Simulation summary

| Formula | Space group | Case | Functional | Remark | Surface energy per unit area [J m-2] |
|---|---|---|---|---|---|
| PdAl3 (010) | #63 | - | DFT (r2SCAN) | - | 1.12 |
| Ti4InAlN2 (010) | #59 | - | DFT (r2SCAN) | - | 2.09 |
| Sr4AcAsSe4 | P4/nmm | (001) surface | r²SCAN+rVV10 | - | 0.52 |
| Nb5Pd4Au6 (210) | #86 | - | DFT (r2SCAN) | - | 1.59 |
| MnGaN2 (120) | #33 | - | DFT (r2SCAN) | may be polar | 1.46 |
| (CO2)(SO2F2) | P42cm | (210) surface | r²SCAN+rVV10 | - | 0.11 |
| Ba2Cu2Te (01-15) | #166 | - | DFT-PBEsol | - | 0.39 |
| Re2P (100) | #62 | - | DFT (r2SCAN) | - | 2.50 |
| YCuSe2 (101) | #62 | - | DFT (r2SCAN) | - | 0.41 |
| TiWFe4BeSi (213) | #109 | nonmagnetic calculation | DFT (r2SCAN) | may be polar | 3.64 |
| ScAg12 (111) | #204 | - | DFT (r2SCAN) | - | 0.97 |
| MoBe2 (311) | #227 | - | DFT-PBEsol | - | 3.39 |
| NiPt6Al (001) | #123 | - | DFT (r2SCAN) | - | 1.82 |
| Nb2Fe2CoSi (101) | #63 | - | DFT (r2SCAN) | - | 2.61 |
| TiV5C3 (001) | #12 | - | r²SCAN+rVV10 | - | 3.21 |
| BeGa2Si2O8 | I41/acd | (211) surface | DFT (r2SCAN) | - | 1.48 |
| IrPt3Si2 | P-4m2 | (210) surface | DFT-PBEsol | - | 2.25 |
| LaAgTi2O6 (01-15) | #155 | - | DFT (r2SCAN) | - | 0.94 |
| YZr2O5Cl (100) | #14 | - | r²SCAN+rVV10 | - | 0.21 |
| NiTh2N3 (013) | #71 | - | r²SCAN+rVV10 | - | 1.54 |
| BaBeGeO4 (10-10) | #173 | - | DFT (r2SCAN) | - | 0.99 |
| Hg3BeSe4 | I-42m | (102) surface | r²SCAN+rVV10 | - | 0.37 |
| Pt3Cu2Ga2 (110) | #72 | - | DFT (r2SCAN) | - | 1.26 |
| Ge5TeS9 (110) | #81 | - | DFT (r2SCAN) | - | 0.53 |
| K2ZnSe2 (100) | #72 | - | r²SCAN+rVV10 | - | 0.39 |
| Nb5Si3 (112) | #140 | - | DFT (r2SCAN) | - | 2.40 |
| GeSi2N4 (10-10) | #148 | - | DFT (r2SCAN) | - | 2.00 |
| Mg2Ni3Pt (11-20) | #194 | - | DFT (r2SCAN) | - | 1.74 |
| Cu3Ga2Al2 | P4/mmm | (102) surface | DFT (r2SCAN) | - | 1.00 |
| Ag4Zn3 | I4/mmm | (107) surface | DFT (r2SCAN) | - | 0.92 |
| Zr5Ir3C (11-21) | #193 | - | DFT (r2SCAN) | - | 1.95 |
| ThCr2Si2-type SrCo2Si2 | I4/mmm | (103) surface, no spin | DFT (r2SCAN) | - | 1.36 |